Simulation summary

rearranged form of fluorinated wurtzite ZnO(10-10), with F, recoil ejection of F from the surface, individual trajectory of fluorine recoiling perpendicularly outward from 1.93 Å below the slab's highest atom, initial kinetic energy 7.238 eV, 3 F–Zn bonds to the surface, 0 K, 1.34 nm² cell | r2SCAN molecular dynamics | rise of the F (at 6.35 fs): 0.54 Å | rise of the F (at 13.07 fs): 1.07 Å | rise of the F (at 19.28 fs): 1.52 Å | rise of the F (at 27.92 fs): 2.05 Å | rise of the F (at 38.43 fs): 2.58 Å | rise of the F (at 49.03 fs): 3.02 Å